Within r²SCAN+rVV10, trimethylamine adsorbed on a-Al2O3 (7.2 OH/nm²) (in-plane cell area 1.11 nm²) (remark: one patch of a glass that a learned potential made; the slab has a lower form) is found to have a change in the cell's dipole moment on adsorption (positive if its positive end points outward) of 0.35 e Å, a zero-point correction to the adsorption energy of 0.11 eV and a harmonic entropy of adsorption (250 °C, 1 bar) of -175 J/(mol K).
Tetrakis(dimethylamido)hafnium adsorbed on a full inhibitor layer of tris(dimethylamino)(methyl)silane (bound by SiMe(NMe2)3 + H* → SiC5H15N2* + C2H7N; 1.4 per nm²), less one molecule per cell, on a-SiO2 (4.1 OH/nm²) (in-plane cell area 1.45 nm²) was studied in transition-state theory on r²SCAN+rVV10 (remark: not checked against measurements; one patch of a glass that a learned potential made; the slab has a lower form; with estimated vibrations), where its Arrhenius activation energy of molecular desorption (250 °C) equals 1.13 eV, its log10 of the prefactor of molecular desorption in s⁻¹ (250 °C) equals 19.1, its log10 of the rate constant of molecular desorption in s⁻¹ (150 °C) equals 5.6, its log10 of the rate constant of molecular desorption in s⁻¹ (250 °C) equals 8.2 and its log10 of the rate constant of molecular desorption in s⁻¹ (350 °C) equals 9.9.
the reaction WOCl* → WO* + Cl* on W(110) was studied in harmonic transition-state theory on optB88-vdW//rev-vdW-DF2 (remark: the same calculation in rev-vdW-DF2 missed its lab check on barriers), where its log10 of the forward rate constant in s⁻¹ (200 °C) equals 4.9, its log10 of the forward rate constant in s⁻¹ (300 °C) equals 6.3, its log10 of the forward rate constant in s⁻¹ (400 °C) equals 7.3 and its log10 of the backward rate constant in s⁻¹ (300 °C, per site at unit coverages) equals 11.8.
Within PBEsol + Boltzmann transport with a constant relaxation time, L12 LaSn3 in Pm-3m (crystal structure from r2SCAN) (remark: the same calculation in r2SCAN missed its lab check on Hall coefficients for a constant mean free path) is found to have an ordinary weak-field Hall coefficient at 295 K (negative if electron-like) of -0.304 ×10⁻¹⁰ m³/C.
Within r²SCAN+rVV10 on rescaled r²SCAN geometries, H at a vacancy trap on the Mo sublattice of MoC in P-6m2 (Mo vacancy creation plus H insertion beside 1 C, chemical potentials set by H2 gas and pure molybdenum) (remark: not checked against measurements) is found to have a solution energy (without zero-point energy) of 5.74 eV and a solution energy (with zero-point energy from r2SCAN) of 5.85 eV.
migration of Cl atoms through the bulk molybdenum lattice was studied in DFT (r2SCAN) (remark: this method missed its lab check), where its energy of the substitutional Cl above the most stable state of Cl there equals 0.00 eV and its energy of the Cl interstitial or interstitialcy above the most stable state of Cl there equals 2.98 eV.
Within r²SCAN-D4//PBE0-D3(BJ), the gas-phase reaction GeCl2(NCMe) → GeCl2 + MeCN (NCMe: acetonitrile) (remark: not checked against measurements) is found to have a bond dissociation enthalpy at 298 K of 45.2 kJ/mol.
Within rev-vdW-DF2//r²SCAN+rVV10, the reaction Cl* + H* → HCl(g) (recombinative desorption) at neighbouring atoms of two dimers in one row (Ge-Cl and Ge-H) on otherwise clean Ge(001)-2×1 with one B atom as the first atom's dimer partner (in-plane supercell area 2.56 nm²) (remark: not checked against measurements) is found to have a reaction energy (to the separated products) of 1.42 eV, a reaction energy (to the adsorbed products, before desorption) of 1.22 eV and a desorption energy of the gaseous product of 0.20 eV.
Li2CdSn in Fm-3m (crystal structure from r2SCAN) was studied in LAK + Boltzmann transport with a constant mean free path (remark: the same calculation in r2SCAN missed its lab check; the lattice has imaginary phonons at 295 K in one or more functionals; the mean Hall coefficient's sign depends on the scattering that is assumed), where its ordinary weak-field Hall coefficient at 295 K (negative if electron-like) equals 1.34 ×10⁻¹⁰ m³/C.
Within a collision-limit estimate on r²SCAN-D4//PBE0-D3(BJ), the gas-phase reaction AlMe2Br → AlMe2 + Br (remark: not checked against measurements) is found to have a log10 of an upper bound on the high-pressure rate constant in s⁻¹ (200 °C) of -31.9, a log10 of an upper bound on the high-pressure rate constant in s⁻¹ (300 °C) of -23.5 and a log10 of an upper bound on the high-pressure rate constant in s⁻¹ (400 °C) of -17.6.
trimethyl(pyrrolidino)silane adsorbed on Ru(0001), with a quarter layer of O in hcp hollows (2×2) (adsorbed as the whole molecule, 0.99 per square nanometre) was studied in r²SCAN+rVV10, where its shortest bond from adsorbate H to surface Ru equals 1.94 Å, its largest change in C-H bond length on adsorption equals 0.093 Å, its largest change in C-N bond length on adsorption equals -0.056 Å and its largest change in Si-N bond length on adsorption equals 0.029 Å.
Within DFT (r2SCAN), a substitutional Au atom (AuSi) in c-Si (overall spin moment 1 μB when the defect charge is 0, 0 μB when it is -1) (remark: the spin is unsure; such values missed their lab check) is found to have an emission width at 0 K (electron capture at charge 0) of 0.10 eV.